Computed values

Task: estimate the RPBE on rescaled r2SCAN geometries result for fluorine in an interstitial position in hexagonal titanium (P6₃/mmc, No. 194) (HF/H₂ atmosphere at 1 bar per gas, in the absence of compound formation) (remark: not checked against measurements).
Answer: common logarithm of the equilibrium F-to-host atom ratio in solid solution at 800 °C -2.6

Q: What does RPBE on rescaled r2SCAN geometries give for fluorine in an interstitial position in orthorhombic titanium disilicide (Fddd, No. 70) (1 bar F₂ atmosphere, in the absence of compound formation) (remark: not checked against measurements)?
A: The common logarithm of the equilibrium F-to-host atom ratio in solid solution at 100 °C is -9.2, the common logarithm of the equilibrium F-to-host atom ratio in solid solution at 400 °C is -6.9 and the common logarithm of the equilibrium F-to-host atom ratio in solid solution at 800 °C is -5.7.

Q: What does PBEsol on rescaled r2SCAN geometries give for one fluorine atom captured by a single vacancy in cubic wolfram (Im-3m, No. 229) (equilibrated vacancies, P_HF = P_H₂ = 1 bar, provided no compound phase forms) (remark: not checked against measurements)?
A: The common logarithm of the equilibrium F-to-host atom ratio in solid solution at 100 °C is -70.0, the common logarithm of the equilibrium F-to-host atom ratio in solid solution at 400 °C is -40.2 and the common logarithm of the equilibrium F-to-host atom ratio in solid solution at 800 °C is -26.3.

Q: What does PBEsol on rescaled r2SCAN geometries give for fluorine in an interstitial position in cubic metallic silver (Fm-3m, No. 225) (HF/H₂ atmosphere at 1 bar per gas, in the absence of compound formation) (remark: not checked against measurements)?
A: The common logarithm of the equilibrium F-to-host atom ratio in solid solution at 100 °C is -33.1, the common logarithm of the equilibrium F-to-host atom ratio in solid solution at 400 °C is -20.3 and the common logarithm of the equilibrium F-to-host atom ratio in solid solution at 800 °C is -14.3.

Task: estimate the r2SCAN+rVV10 on rescaled r2SCAN geometries result for fluorine in an interstitial position in tetragonal Al₃Ru₂ (I4/mmm, No. 139) (1 bar F₂ atmosphere, in the absence of compound formation) (remark: not checked against measurements).
Answer: common logarithm of the equilibrium F-to-host atom ratio in solid solution at 800 °C -2.0

Task: estimate the r2SCAN+rVV10 on rescaled r2SCAN geometries result for fluorine in an interstitial position in cubic rhodium aluminide (Pm-3m, No. 221) (1 bar F₂ atmosphere, in the absence of compound formation) (remark: not checked against measurements).
Answer: common logarithm of the equilibrium F-to-host atom ratio in solid solution at 100 °C -15.8, common logarithm of the equilibrium F-to-host atom ratio in solid solution at 400 °C -10.6 and common logarithm of the equilibrium F-to-host atom ratio in solid solution at 800 °C -8.1

Task: estimate the RPBE on rescaled r2SCAN geometries result for one fluorine atom captured by a single vacancy in cubic molybdenum (Im-3m, No. 229) (equilibrated vacancies, P_HF = P_H₂ = 1 bar, provided no compound phase forms) (remark: not checked against measurements).
Answer: common logarithm of the equilibrium F-to-host atom ratio in solid solution at 100 °C -58.3, common logarithm of the equilibrium F-to-host atom ratio in solid solution at 400 °C -33.9 and common logarithm of the equilibrium F-to-host atom ratio in solid solution at 800 °C -22.4

Task: estimate the PBEsol on rescaled r2SCAN geometries result for one fluorine atom captured by a single vacancy in cubic iridium (Fm-3m, No. 225) (vacancies in thermal equilibrium, F₂ partial pressure of 1 bar, neglecting compound formation) (remark: not checked against measurements).
Answer: common logarithm of the equilibrium F-to-host atom ratio in solid solution at 100 °C -30.5, common logarithm of the equilibrium F-to-host atom ratio in solid solution at 400 °C -18.2 and common logarithm of the equilibrium F-to-host atom ratio in solid solution at 800 °C -12.4

Task: estimate the r2SCAN result for fluorine in an interstitial position in tetragonal iridium(IV) oxide (P4₂/mnm, No. 136) (1 bar F₂ atmosphere, in the absence of compound formation) (remark: not checked against measurements).
Answer: common logarithm of the equilibrium F-to-host atom ratio in solid solution at 100 °C -30.3, common logarithm of the equilibrium F-to-host atom ratio in solid solution at 400 °C -18.8 and common logarithm of the equilibrium F-to-host atom ratio in solid solution at 800 °C -13.4

Task: estimate the r2SCAN on rescaled RPBE geometries result for interstitial F in Ni (Fm-3m) (ferromagnetic, under 1 bar each of HF and H2, if no compound forms) (remark: not checked against measurements; this functional tends to overestimate metals' moments).
Answer: common logarithm of the equilibrium F-to-host atom ratio in solid solution at 100 °C -57.1, common logarithm of the equilibrium F-to-host atom ratio in solid solution at 400 °C -33.7 and common logarithm of the equilibrium F-to-host atom ratio in solid solution at 800 °C -22.8

Q: What does PBEsol on rescaled r2SCAN geometries give for F trapped at a vacancy in Rh (Fm-3m) (vacancies in equilibrium, under 1 bar of F2, if no compound forms) (remark: not checked against measurements)?
A: The common logarithm of the equilibrium F-to-host atom ratio in solid solution at 100 °C is -23.5, the common logarithm of the equilibrium F-to-host atom ratio in solid solution at 400 °C is -14.0 and the common logarithm of the equilibrium F-to-host atom ratio in solid solution at 800 °C is -9.5.

Task: estimate the PBEsol on rescaled r2SCAN geometries result for interstitial F in Al (Fm-3m) (under 1 bar of F2, if no compound forms) (remark: not checked against measurements; beyond the dilute limit, so only a formal value).
Answer: common logarithm of the equilibrium F-to-host atom ratio in solid solution at 100 °C 24.8, common logarithm of the equilibrium F-to-host atom ratio in solid solution at 400 °C 12.2 and common logarithm of the equilibrium F-to-host atom ratio in solid solution at 800 °C 6.4

Task: estimate the r2SCAN on rescaled RPBE geometries result for F trapped at a vacancy in Co (Fm-3m) (ferromagnetic, vacancies in equilibrium, under 1 bar each of HF and H2, if no compound forms) (remark: not checked against measurements; this functional tends to overestimate metals' moments).
Answer: common logarithm of the equilibrium F-to-host atom ratio in solid solution at 100 °C -45.6, common logarithm of the equilibrium F-to-host atom ratio in solid solution at 400 °C -26.5 and common logarithm of the equilibrium F-to-host atom ratio in solid solution at 800 °C -17.6

Task: estimate the RPBE on rescaled r2SCAN geometries result for fluorine in an interstitial position in orthorhombic dinickel silicide (Pnma, No. 62) (1 bar F₂ atmosphere, in the absence of compound formation) (remark: not checked against measurements).
Answer: common logarithm of the equilibrium F-to-host atom ratio in solid solution at 100 °C -21.9, common logarithm of the equilibrium F-to-host atom ratio in solid solution at 400 °C -14.1 and common logarithm of the equilibrium F-to-host atom ratio in solid solution at 800 °C -10.4

Task: estimate the r2SCAN+rVV10 on rescaled r2SCAN geometries result for fluorine in an interstitial position in cubic hafnium(III) nitride (Fm-3m, No. 225) (HF/H₂ atmosphere at 1 bar per gas, in the absence of compound formation) (remark: not checked against measurements).
Answer: common logarithm of the equilibrium F-to-host atom ratio in solid solution at 100 °C -42.7, common logarithm of the equilibrium F-to-host atom ratio in solid solution at 400 °C -26.0 and common logarithm of the equilibrium F-to-host atom ratio in solid solution at 800 °C -18.2

Q: What does r2SCAN give for fluorine in an interstitial position in tetragonal titanium monoaluminide (P4/mmm, No. 123) (1 bar F₂ atmosphere, in the absence of compound formation) (remark: not checked against measurements; run without spin, though r2SCAN would give the crystal moments; beyond the dilute limit, so only a formal value)?
A: The common logarithm of the equilibrium F-to-host atom ratio in solid solution at 100 °C is 23.2, the common logarithm of the equilibrium F-to-host atom ratio in solid solution at 400 °C is 10.9 and the common logarithm of the equilibrium F-to-host atom ratio in solid solution at 800 °C is 5.3.

Task: estimate the RPBE on rescaled r2SCAN geometries result for one fluorine atom captured by a single vacancy in cubic copper (Fm-3m, No. 225) (vacancies in thermal equilibrium, F₂ partial pressure of 1 bar, neglecting compound formation) (remark: not checked against measurements; it has a very soft mode at the vacancy, so its vibrations are rough; beyond the dilute limit, so only a formal value).
Answer: common logarithm of the equilibrium F-to-host atom ratio in solid solution at 100 °C 4.6, common logarithm of the equilibrium F-to-host atom ratio in solid solution at 400 °C 1.7 and common logarithm of the equilibrium F-to-host atom ratio in solid solution at 800 °C 0.5

Q: What does PBEsol on rescaled r2SCAN geometries give for fluorine in an interstitial position in tetragonal AlN₂Ti (I4₁/amd, No. 141) (F kicks out one N and occupies its site, HF and H₂ partial pressures of 1 bar each, neglecting compound formation) (remark: not checked against measurements)?
A: The common logarithm of the equilibrium F-to-host atom ratio in solid solution at 100 °C is -67.4, the common logarithm of the equilibrium F-to-host atom ratio in solid solution at 400 °C is -39.5 and the common logarithm of the equilibrium F-to-host atom ratio in solid solution at 800 °C is -26.4.

Task: estimate the PBEsol on rescaled r2SCAN geometries result for interstitial F in AuAl2 (Fm-3m) (under 1 bar each of HF and H2, if no compound forms) (remark: not checked against measurements).
Answer: common logarithm of the equilibrium F-to-host atom ratio in solid solution at 100 °C -18.4, common logarithm of the equilibrium F-to-host atom ratio in solid solution at 400 °C -11.7 and common logarithm of the equilibrium F-to-host atom ratio in solid solution at 800 °C -8.5

Task: estimate the r2SCAN result for interstitial F in WN (Pm-3m) (F takes a site of N and pushes that atom out, under 1 bar each of HF and H2, if no compound forms) (remark: not checked against measurements; the lowest interstitial has a host atom off its site, which may take a high barrier to reach; in the undisturbed crystal it would dissolve less, bind to vacancies much more strongly and perhaps move faster).
Answer: common logarithm of the equilibrium F-to-host atom ratio in solid solution at 100 °C -25.5, common logarithm of the equilibrium F-to-host atom ratio in solid solution at 400 °C -16.1 and common logarithm of the equilibrium F-to-host atom ratio in solid solution at 800 °C -11.6

Task: estimate the RPBE on rescaled r2SCAN geometries result for fluorine in an interstitial position in cubic ruthenium monoaluminide (Pm-3m, No. 221) (1 bar F₂ atmosphere, in the absence of compound formation) (remark: not checked against measurements).
Answer: common logarithm of the equilibrium F-to-host atom ratio in solid solution at 100 °C -22.1, common logarithm of the equilibrium F-to-host atom ratio in solid solution at 400 °C -13.8 and common logarithm of the equilibrium F-to-host atom ratio in solid solution at 800 °C -9.9

Task: estimate the r2SCAN result for one fluorine atom captured by a single vacancy in hexagonal elemental ruthenium (P6₃/mmc, No. 194) (vacancies in thermal equilibrium, F₂ partial pressure of 1 bar, neglecting compound formation) (remark: not checked against measurements).
Answer: common logarithm of the equilibrium F-to-host atom ratio in solid solution at 100 °C -26.6, common logarithm of the equilibrium F-to-host atom ratio in solid solution at 400 °C -16.4 and common logarithm of the equilibrium F-to-host atom ratio in solid solution at 800 °C -11.6

Task: estimate the r2SCAN result for interstitial F in Mo3Al (Pm-3n) (under 1 bar each of HF and H2, if no compound forms) (remark: not checked against measurements).
Answer: common logarithm of the equilibrium F-to-host atom ratio in solid solution at 100 °C -56.4, common logarithm of the equilibrium F-to-host atom ratio in solid solution at 400 °C -33.2 and common logarithm of the equilibrium F-to-host atom ratio in solid solution at 800 °C -22.4

Q: What does r2SCAN give for fluorine in an interstitial position in cubic platinum dialuminide (Fm-3m, No. 225) (HF/H₂ atmosphere at 1 bar per gas, in the absence of compound formation) (remark: not checked against measurements; a lower, broken-up form of the interstitial isn't counted)?
A: The common logarithm of the equilibrium F-to-host atom ratio in solid solution at 100 °C is -16.5, the common logarithm of the equilibrium F-to-host atom ratio in solid solution at 400 °C is -10.7 and the common logarithm of the equilibrium F-to-host atom ratio in solid solution at 800 °C is -8.0.